Calculated properties

| Compound | Space group | Method | Result |
|---|---|---|---|
| Sc<sub>5</sub>As<sub>3</sub>P | P4/nmm | r2SCAN meta-GGA | energy relative to competing phases 25 meV atom⁻¹; cohesive energy 5.02 eV/atom |
| Fe5Ti3O12 | P1 | r2SCAN+U | energy relative to competing phases 17 meV atom⁻¹ |
| Gd2ZnSi2 | P4/mbm | r2SCAN meta-GGA | energy relative to competing phases 84 meV atom⁻¹ |
| Ca5As2Te | I4/mcm | GGA-PBE | energy relative to competing phases 34 meV atom⁻¹ |
| LaCo3Ni2 | P6/mmm | r2SCAN meta-GGA | energy relative to competing phases 101 meV atom⁻¹; DOS at E<sub>F</sub> 0.90 per eV per atom |
| LuHf2TaO8 | Cmc21 | r2SCAN meta-GGA | energy relative to competing phases 38 meV atom⁻¹ |
| Zn<sub>2</sub>Ir<sub>11</sub>W<sub>7</sub> | Pmm2 | GGA-PBE | energy relative to competing phases 40 meV atom⁻¹ |
| CaPtC<sub>2</sub>N<sub>2</sub> | Cmcm | r2SCAN meta-GGA | energy relative to competing phases 230 meV atom⁻¹; cohesive energy 5.88 eV/atom |
| FeLi<sub>2</sub>Te<sub>2</sub> | Ibam | r2SCAN+rVV10 | energy relative to competing phases 53 meV atom⁻¹ |
| KSc2InS4 | P2/m | r2SCAN+rVV10 | energy relative to competing phases 30 meV atom⁻¹ |
| N<sub>3</sub>S<sub>4</sub>Br | P2<sub>1</sub>/m | r2SCAN+D4 | energy relative to competing phases 426 meV atom⁻¹ |
| Cu4AsTe3 | Cmm2 | r2SCAN meta-GGA | energy relative to competing phases 68 meV atom⁻¹; DOS at E<sub>F</sub> 0.32 per eV per atom |
| WCo7P2 | I4/mmm | r2SCAN meta-GGA | energy relative to competing phases 68 meV atom⁻¹; DOS at E<sub>F</sub> 0.48 per eV per atom |
| Th<sub>2</sub>Se<sub>3</sub>S | P2<sub>1</sub>/m | r2SCAN+rVV10 | energy relative to competing phases 0 meV atom⁻¹ |
| V<sub>3</sub>BC | Cmcm | r2SCAN meta-GGA | energy relative to competing phases 118 meV atom⁻¹; cohesive energy 6.15 eV/atom; DOS at E<sub>F</sub> 0.63 per eV per atom |
| Cr<sub>5</sub>CoS<sub>8</sub> | I-4m2 | r2SCAN meta-GGA | energy relative to competing phases 18 meV atom⁻¹ |
| ZrTi2O2 | Cmmm | r2SCAN meta-GGA | energy relative to competing phases 31 meV atom⁻¹; DOS at E<sub>F</sub> 0.33 per eV per atom |
| Cs2PdF4 | P42/mnm | r2SCAN+rVV10 | energy relative to competing phases 16 meV atom⁻¹ |
| ZnCo<sub>2</sub>Y<sub>2</sub>Si<sub>3</sub> | Amm2 | r2SCAN meta-GGA | energy relative to competing phases 27 meV atom⁻¹ |
| NiTi<sub>2</sub>P<sub>2</sub> | Pmn2<sub>1</sub> | r2SCAN meta-GGA | energy relative to competing phases 30 meV atom⁻¹; DOS at E<sub>F</sub> 0.39 per eV per atom |
| vanadium(II) oxide | Amm2 | r2SCAN+U | energy relative to competing phases 25 meV atom⁻¹ |
| MgMnVTe3 | P-6m2 | r2SCAN+rVV10 | energy relative to competing phases 24 meV atom⁻¹ |
| salt of tartar | Pmmn | r2SCAN meta-GGA | energy relative to competing phases 25 meV atom⁻¹ |
| BaYAgTe3 | Cmcm | r2SCAN+rVV10 | energy relative to competing phases -32 meV atom⁻¹ |